DFT results

AM05 gives ordered Cd0.4Zn0.6S0.6Se0.4 (R3m) (remark: doubtful: it includes the strain energy of another functional's geometry) a formation energy per atom of -0.6 eV/atom.

PET-MAD-S 1.6+D3(BJ) (machine-learned potential) predicts that a neutral vacant zirconium site (Va_{Zr}) (next to 6 S) in Zr2Sn3S5Se5 (P3m1) (45-atom cell, from the pure elements) has a formation energy E_f of 9.4 eV.

HSE06 hybrid DFT predicts that a (110)-oriented surface of TaMo2Si6 (C2/m) (8.5 Å film) has a work function of 4.7 eV.

r2SCAN meta-GGA predicts that a substitutional iridium impurity at the germanium site (Ir_{Ge}) in wurtzite-derived magnesium germanium nitride (1 in 8) (remark: doubtful: two programs disagree under PBEsol) has a substitutional energy of 4.9 eV.

r2SCAN+D3(BJ) predicts that Ca2RhPt3 (R-3m) has a mean density of states in a window of roughly ±0.4 eV centred on E_F of 0.477 states/eV per atom.

r2SCANh predicts that a substitutional tin impurity at the carbon site (Sn_{C}) in Si3CGe2 (C222_1) (1 in 4) has a theoretical largest spacing between adjacent energy levels near the Fermi level of 0.416 eV and a theoretical electronic gap between occupied and empty levels of 0.416 eV.

DFT (PBEsol) gives Sc3RhNi2Si3 (Amm2) an atomic volume of 15 Å³/atom.

In experiments on undoped ZnSe (phase not stated), the band gap is 2.7 eV (300 K, direct; zincblende and wurtzite not distinguished). DD-r2SCANH predicts that a neutral vacant selenium site (Va_{Se}) (site 4 of 4) in zinc(II) selenide (R3m) (32-atom cell) has a theoretical largest spacing between adjacent energy levels near the Fermi level of 2.703 eV and a theoretical electronic gap between occupied and empty levels of 2.703 eV.